First-principles data

According to TASK, zircon-type O4ScV (I4_1/amd, #141) has a hole conductivity effective mass (directional harmonic mean) of 3.240 m_0.
At the optB88-vdW level, Hf on the vanadium site (Hf_V) in cubic Pt3V (Pm-3m, #221) (1 in 8) shows a density of states N(E) averaged over approximately EF ± 0.4 eV of 1.001 states/eV per atom, a spin polarization near EF of 62.90 %, a net μ_spin per cell of 8.615 μB and a largest atomic spin magnetic moment of 1.468 μB.
At the SevenNet-0 (machine-learned potential) level, Li on the Ag site (Li_Ag) in tetragonal AgCu6 (I4/mmm, #139) (1 in 5) shows an energy of substitution of -0.96 eV.
At the PBEsol level, trigonal Cd6S9Se2TeZn6 (P31m, #157) shows a V/N of 23.2 Å3/atom.
At the LDA level, the (100) surface of tetragonal In2Ir2Sr (I4/mmm, #139) (6.7 Å film) (remark: doubtful: it includes the strain energy of another functional's geometry) shows a surface energy γ of 1.36 J/m^2.
At the r²SCAN level, Fe on the Mn site (Fe_Mn) in tetragonal As2MnNiSr (I-4m2, #119) (1 in 5) shows an a of 4.013 Å, a c-axis lattice parameter of 12.22 Å, a mean distance between the dopant and its 4 nearest neighbours of 2.344 Å and a relative change in volume per atom of -0.659 %.
According to vdW-DF2, Ru substituting for Pt in FePt2Ni (P4/mmm) (1 in 16) has a density of states N(E) averaged over approximately EF ± 0.4 eV of 1.092 states/eV per atom, a spin polarization near EF of -33.76 % and a largest atomic spin magnetic moment of 2.941 μB.
According to PBEsol, the (110) surface of Ca3Zn2Ga (P4/mmm) (7.6 Å film) (remark: doubtful) has a density of states N(E) averaged over approximately EF ± 0.2 eV of 0.855 states/eV per atom.
At the r²SCAN level, the (0001) surface of hexagonal Rh3Ru4 (P6_3/m, #176) (8.5 Å film) shows a mean NN distance of 2.578 Å, a vertical distance between the film's topmost and bottommost nuclei of 6.397 Å and a minimum atomic pair distance r_min of 2.553 Å.
According to WC, the (110) surface of tetragonal Co4Pt5Zn (P4/mmm, #123) (3.8 Å film) has a net spin moment of 1.02 μB/atom.
At the PBEsol level, the (010) surface of AuAg4Al (Cmmm) (6.3 Å film) shows a surface energy γ of 1.21 J/m^2.
According to r²SCAN, Si substituting for Co in B2 TiCo (Pm-3m) (1 in 16) has an a of 2.994 Å, a mean distance between the dopant and its 8 nearest neighbours of 2.639 Å and a relative change in volume per atom of 0.609 %.
According to PBEsol, KTlI2 (C2/m) (remark: doubtful: it relaxed to a cell whose proportions differ from the given one's by over 8%) has a bulk modulus B of 15 GPa.
According to PBEsol, the (001) surface of monoclinic Cu6GeZn5 (P2/m, #10) (6.4 Å film) has a calculated energy band gap of 0.00 eV.
According to rev-vdW-DF2, Sn on the P site (Sn_P) in hexagonal AuBaP (P6_3/mmc, #194) (25% Sn) has a density of states N(E) averaged over approximately EF ± 0.4 eV of 0.269 states/eV per atom.
At the HISS level, the (11-20) surface of hexagonal CdS2Sn (P6_3mc, #186) (4.0 Å film) shows an electron affinity of 2.95 eV.
According to vdW-DF3-opt1, the (101) surface of tetragonal Nb5VW4 (P4/mmm, #123) (9.4 Å film) (remark: doubtful: it includes the strain energy of another functional's geometry) has a surface energy γ of 3.41 J/m^2.
At the HSE03 level, the (010) surface of orthorhombic AuBa2Cu (Amm2, #38) (4.5 Å film) (remark: doubtful: it includes the strain energy of another functional's geometry) shows a surface energy γ of 0.42 J/m^2.
According to PET-OMat-S (machine-learned potential), orthorhombic Al5CrV3 (Imm2, #44) has a V/N of 14.3 Å3/atom.
At the r2SCAN-L level, Ir3NiSi2 (P-4m2) shows a density of states N(E) averaged over approximately EF ± 0.4 eV of 0.603 states/eV per atom.
At the r2SCAN+SOC level, the (110) surface of tetragonal Au2Sn (I4/mmm, #139) (13.1 Å film) (remark: doubtful: it includes the strain energy of another functional's geometry) shows a surface energy γ of 0.47 J/m^2.
According to MS1, tetragonal ordered Mg4Ag3Al0.5Ga0.5 (I4/mmm, #139) (remark: doubtful: it includes the strain energy of another functional's geometry) has a mixing energy relative to Mg4Ag3Ga and Mg4Ag3Al in the P4/mmm structure of 1.114 meV per atom.
According to PBEsol, ScTiNi (P-62m) has a density of states N(E) averaged over approximately EF ± 0.4 eV of 0.930 states/eV per atom.
According to r²SCAN, N on the O site (N_O) (next to 2 Hf and 1 Ti) in tetragonal ordered Hf0.5Ti0.5O2 (P-42_1m, #113) (1 in 16) has a net μ_spin per cell of 0.999 μB and a largest atomic spin magnetic moment of 0.539 μB.